Simulation summary

WOCl4 on clean RuAl(110), 1.00 intact molecules per nm²; r2SCAN+rVV10 (remark: at best metastable, as a reacted form is lower in r2SCAN+rVV10); largest change in tungsten-oxygen bond length on adsorption: 0.131 Å